Simulation summary

SevenNet-l3i5 (machine-learned potential) run on trigonal K3NaTe2O6 in P-3 finished: formation enthalpy = -1.51 eV atom⁻¹